Cr$_2$B (space group I4/mcm, No. 140), at 3 gigapascals | r²SCAN | electronic density of states near the Fermi level (within about 0.2 eV) 0.739 states/eV per atom
TaCr$_2$B$_4$ (space group Immm, No. 71), in the unit cell of VCr$_2$B$_4$ | PBEsol | electronic density of states near the Fermi level (within about 0.2 eV) 0.556 states/eV per atom
LaPtGe$_2$ (space group Cmcm, No. 63) | r²SCAN | electronic density of states near the Fermi level (within about 0.2 eV) 0.337 states/eV per atom
FeNiF$_6$ (space group R$\bar{3}$, No. 148) | PBEsol+U | electronic density of states near the Fermi level (within about 0.2 eV) 0.276 states/eV per atom | spin polarization near E$_F$ 99.94 % | max. atomic spin moment m$_s$ 4.287 Bohr magnetons
hcp Lu, +0.75% [11$\bar{2}$0] uniaxial strain | r2SCAN+rVV10 | electronic density of states near the Fermi level (within about 0.2 eV) 1.644 states/eV per atom | average Fermi velocity 3.046 10⁵ m/s
Mg$_2$Al$_6$N (space group Fm$\bar{3}$m, No. 225) | HSE06 | electronic density of states near the Fermi level (within about 0.2 eV) 0.401 states/eV per atom
IrPtPdSi$_3$ (space group P4mm, No. 99), at 20 gigapascals | LDA | electronic density of states near the Fermi level (within about 0.2 eV) 0.504 states/eV per atom
MgPd$_2$Ag (space group P4/mmm, No. 123) | AM05 | electronic density of states near the Fermi level (within about 0.2 eV) 0.345 states/eV per atom | average Fermi velocity 6.452 10⁵ m/s | G$_{Hill}$ 43.86 GPa | polycrystalline Young's modulus (Hill) 118.2 GPa | elastic stiffness constant C$_{11}$ 174.5 GPa | elastic stiffness constant C$_{12}$ 85.00 GPa
Ni7Si (space group Fm-3m), -2.4% uniaxial strain along [111] | r²SCAN | electronic density of states near the Fermi level (within about 0.2 eV) 0.919 states/eV per atom | spin polarization near E$_F$ -58.87 % | max. atomic spin moment m$_s$ 0.761 Bohr magnetons
Ti$_3$Ir$_2$NiPb$_2$Si (space group Amm2, No. 38), in the unit cell of Ti$_3$Ir$_2$NiGa$_2$Si | r²SCAN | electronic density of states near the Fermi level (within about 0.2 eV) 0.831 states/eV per atom
HfWMn$_4$ (space group F$\bar{4}$3m, No. 216), +1.5% [111] uniaxial strain | PBEsol (remark: doubtful: the average over energy may be far from the value at the Fermi level itself, and can even change the other way) | electronic density of states near the Fermi level (within about 0.2 eV) 1.616 states/eV per atom
NbPt3 (space group I4/mmm) | vdW-DF3-opt1 | electronic density of states near the Fermi level (within about 0.2 eV) 0.529 states/eV per atom | average Fermi velocity 4.575 10⁵ m/s
Lu3O (space group P63/mcm), -0.8% biaxial strain in the (10-10) plane | PBEsol | electronic density of states near the Fermi level (within about 0.2 eV) 0.932 states/eV per atom | ΔE vs. the undeformed cell 1.263 meV atom⁻¹ | avg. in-plane stress (+ = tension) -1.209 GPa
Gd$_3$S$_2$F$_4$ (space group I4/mmm, No. 139) | PBEsol (remark: doubtful: the average over energy may be far from the value at the Fermi level itself, and can even change the other way) | electronic density of states near the Fermi level (within about 0.2 eV) 2.530 states/eV per atom
HFeOSe (space group Pm, No. 6), -2% equibiaxial strain in (010) | r²SCAN | electronic density of states near the Fermi level (within about 0.2 eV) 0.196 states/eV per atom | max. atomic spin moment m$_s$ 3.834 Bohr magnetons | ΔE vs. the undeformed cell 2.806 meV atom⁻¹ | avg. in-plane stress (+ = tension) -1.478 GPa
Nb$_6$AgHg$_3$ (space group Amm2, No. 38) | r2SCAN-L | electronic density of states near the Fermi level (within about 0.2 eV) 0.579 states/eV per atom
Zr$_3$Pd$_2$Si$_4$ (space group C2/m, No. 12) | r2SCAN-L | electronic density of states near the Fermi level (within about 0.2 eV) 0.400 states/eV per atom
NbMnGaC (space group P$\bar{6}$m2, No. 187) | TASK | electronic density of states near the Fermi level (within about 0.2 eV) 0.404 states/eV per atom | spin polarization near E$_F$ 4.16 % | max. atomic spin moment m$_s$ 2.911 Bohr magnetons
SnAl$_2$GeP$_4$ (space group Fmm2, No. 42) | LAK | electronic density of states near the Fermi level (within about 0.2 eV) 0.127 states/eV per atom
Ti$_2$VNi$_3$ (space group R$\bar{3}$m, No. 166), +2% strain along [1$\bar{1}$00], no Poisson relaxation | LDA | electronic density of states near the Fermi level (within about 0.2 eV) 1.404 states/eV per atom
Ir$_2$Co$_2$PtAl$_5$ (space group C2/m, No. 12) | PBEsol | electronic density of states near the Fermi level (within about 0.2 eV) 0.316 states/eV per atom
Cr3Sn (space group Pm-3n) | r2SCAN+SOC | electronic density of states near the Fermi level (within about 0.2 eV) 0.934 states/eV per atom
CrAu$_3$ (space group Pm$\bar{3}$m, No. 221) | LDA | electronic density of states near the Fermi level (within about 0.2 eV) 0.529 states/eV per atom | average Fermi velocity 4.484 10⁵ m/s | spin polarization near E$_F$ 3.89 % | G$_{Hill}$ 25.34 GPa | polycrystalline Young's modulus (Hill) 72.52 GPa | elastic stiffness constant C$_{11}$ 194.2 GPa
EuAu (space group Cmcm, No. 63), +1.6% equibiaxial strain in (001) | EV93 | electronic density of states near the Fermi level (within about 0.2 eV) 1.126 states/eV per atom | average Fermi velocity 2.585 10⁵ m/s | spin polarization near E$_F$ 59.75 % | max. atomic spin moment m$_s$ 6.641 Bohr magnetons